DFT results

Compound & Case & Method & Remark & Molecular adsorption energy, E(surface + molecule) − E(surface) − E(molecule) [eV] \\
\hline
amorphous SiO2 with 4.1 OH per nm² & tris(dimethylamino)silane adsorbed on a full inhibitor layer of (dimethylamino)trimethylsilane (bound by SiMe3(NMe2) + H* → SiC3H9* + C2H7N; 2.8 per nm²), 1.45 nm² cell & rev-vdW-DF2//r2SCAN+rVV10 & not checked against measurements; one patch of a glass that a learned potential made; the slab has a lower form & -0.56 \\
bare W(110) & (cyclopentadienyl)trimethoxohafnium adsorbed on a full inhibitor layer of butanethiol (bound by BuSH → C4H9* + S* + ½ H2; 2.7 per nm²), 1.48 nm² cell & r2SCAN+rVV10 & not checked against measurements & -0.90 \\